Calculations on SiMeCl3 adsorbed on Si(111), with one H on each top Si atom (not dissociated, surface concentration 0.87E14 cm-2) with r²SCAN+rVV10 yield a minimum nonbonded Cl(ads)···H(surf) distance of 3.10 Å, a largest Si-Cl bond length change upon adsorption of 0.003 Å, a largest Si-C bond length change upon adsorption of -0.001 Å and a largest C-H bond length change upon adsorption of 0.000 Å.